Calculated properties

N substituting for O (site 1 of 3) in SrCaAl4O8 (Imm2) (1 in 24) was studied in optPBE-vdW (remark: doubtful: it includes the strain energy of another functional's geometry), where its substitutional energy equals 5.50 eV.

Gold on the platinum site (AuPt) in PtAg3 (Pm-3m) (on 1 of 8 sublattice sites) was studied in rSCAN (remark: doubtful: it includes the strain energy of another functional's geometry), where its substitutional energy equals -0.28 eV.

Lead on the tin site (PbSn) in Mg3SnSe4 (I-42m) (on 1 of 5 sublattice sites) was studied in r²SCAN, where its substitutional energy equals -0.68 eV.

Within r²SCAN, niobium on the aluminum site (NbAl) in Cr3Si-type Mo3Al (on 1 of 8 sublattice sites) is found to have a substitutional energy of 1.66 eV.

Within MACE-MPA-0 (machine-learned potential), platinum on the germanium site (PtGe) in L12 Ni3Ge (on 1 of 8 sublattice sites) is found to have a substitutional energy of 1.06 eV.

Within DFT-LDA, zirconium on the scandium site (ZrSc) in ScRhAu2 (P4/mmm) (on 1 of 8 sublattice sites) (remark: doubtful: it includes the strain energy of another functional's geometry) is found to have a substitutional energy of 0.82 eV.

Zinc on the aluminum site (ZnAl) in In5AlN5As (P3m1) (on 1 of 4 sublattice sites) was studied in HSE (remark: doubtful: it includes the strain energy of another functional's geometry), where its substitutional energy equals 1.69 eV.

Within r2SCAN+SOC, platinum on the titanium site (PtTi) (3-fold site) in Ti8C5 (R-3m) (on 1 of 16 sublattice sites) is found to have a substitutional energy of 1.16 eV.

Within GGA-PBEsol, substitutional tin (SnCu) in copper (Cu) (on 1 of 27 sublattice sites) (remark: doubtful) is found to have a substitutional energy of 0.32 eV.

Within r²SCAN, antimony on the vanadium site (Sb_{V}) in B2 VRu (on 1 of 16 sublattice sites) (remark: doubtful: the cells may be in different spin or electronic states, so their differences needn't come from the stated change) is found to have a substitutional energy of -0.31 eV.

Within r²SCAN, Sc substituting for Ru in Ru2B3 (P63/mmc) (1 in 16) is found to have a substitutional energy of 1.37 eV.

Within rev-vdW-DF2, Sn substituting for Ta in 2H-TaS2 (P63/mmc) (1 in 8) (remark: doubtful: it includes the strain energy of another functional's geometry) is found to have a substitutional energy of 4.71 eV.

Ge substituting for P (site 4 of 4) in In2GaBP4 (Pm) (1 in 16) was studied in AM05 (remark: doubtful: it includes the strain energy of another functional's geometry), where its substitutional energy equals 0.31 eV.

Magnesium on the silver site (Mg_{Ag}) in SrAgVO4 (P21/m) (on 1 of 4 sublattice sites) was studied in HSE (remark: doubtful: it includes the strain energy of another functional's geometry), where its substitutional energy equals -2.52 eV.

Within r²SCAN, Pb substituting for In (12-fold site) in YbCoIn5 (P4/mmm) (1 in 20) is found to have a substitutional energy of 0.21 eV.

Within r²SCAN, zirconium on the tantalum site (ZrTa) (12-fold site) in Ta7Cu6 (R-3m) (on 1 of 28 sublattice sites) is found to have a substitutional energy of 0.26 eV.

Within HSE, Cd substituting for Nb in Nb3Ir (Pm-3n) (1 in 24) (remark: doubtful) is found to have a substitutional energy of 1.77 eV.

Phosphorus on the sulfur site (PS) (site 1 of 2) in arsenic monosulfide (AsS) (P212121) (on 1 of 16 sublattice sites) was studied in TM (remark: doubtful: it includes the strain energy of another functional's geometry), where its substitutional energy equals 1.55 eV.

Titanium on the calcium site (TiCa) in CaZnPtGe2 (I-4m2) (on 1 of 5 sublattice sites) was studied in GGA-PBEsol, where its substitutional energy equals 1.94 eV.

Within r2SCAN+rVV10, oxygen on the nitrogen site (ON) (site 1 of 6) in YSc3In2N6 (P3m1) (on 1 of 24 sublattice sites) (remark: doubtful: it includes the strain energy of another functional's geometry) is found to have a substitutional energy of -2.96 eV.

Within AM05, platinum on the nickel site (PtNi) (next to 8 Al and 6 Ni) in RuNi3Al4 (P4/mmm) (on 1 of 12 sublattice sites) (remark: doubtful: it includes the strain energy of another functional's geometry) is found to have a substitutional energy of -0.61 eV.

Within SevenNet-0 (machine-learned potential), iron on the tellurium site (FeTe) (site 3 of 3) in monoclinic arsenic telluride (on 1 of 18 sublattice sites) (remark: doubtful: it includes the strain energy of another functional's geometry) is found to have a substitutional energy of 1.55 eV.

Cadmium on the indium site (CdIn) in chalcopyrite silver indium sulfide (on 1 of 8 sublattice sites) was studied in PET-OMAD-S+D3(BJ) (machine-learned potential), where its substitutional energy equals 0.61 eV.

Within HSE, sulfur on the carbon site (SC) in Mo2PtC (P-3m1) (on 1 of 9 sublattice sites) is found to have a substitutional energy of 2.22 eV.

Gallium on the silicon site (GaSi) (site 4 of 4) in ordered Sn0.125Ge0.625Si0.25 (P3m1) (on 1 of 12 sublattice sites) was studied in r2SCAN+rVV10+SOC (remark: doubtful: it includes the strain energy of another functional's geometry), where its substitutional energy equals -0.31 eV.

Iridium on the yttrium site (Ir_{Y}) in zircon-type yttrium orthovanadate (on 1 of 6 sublattice sites) was studied in r²SCAN, where its substitutional energy equals 11.51 eV.

Within GGA-PBEsol, iron on the gold site (FeAu) in A15 Ta3Au (on 1 of 8 sublattice sites) is found to have a substitutional energy of -0.23 eV.

Within MS-B86bl, copper on the magnesium site (CuMg) in barium magnesium fluoride (BaMgF4) (Cmcm) (on 1 of 4 sublattice sites) (remark: doubtful: it includes the strain energy of another functional's geometry) is found to have a substitutional energy of 5.86 eV.

Manganese on the nickel site (MnNi) (next to 1 Pd and 6 Te) in CoPdNi2Te6 (R3) (on 1 of 6 sublattice sites) was studied in GGA-PBEsol, where its substitutional energy equals 0.37 eV.

Within r²SCAN, tin on the aluminum site (SnAl) (site 2 of 2) in Sr3LaTaAl3O12 (Amm2) (on 1 of 6 sublattice sites) (remark: doubtful) is found to have a substitutional energy of 2.28 eV.

Scandium on the titanium site (ScTi) in TiRuPtAl (P4mm) (on 1 of 8 sublattice sites) was studied in r2SCAN+SOC, where its substitutional energy equals -0.37 eV.

Hg substituting for In in LiInPb2O6 (R3) (1 in 4) was studied in GGA-PBEsol, where its substitutional energy equals 4.53 eV.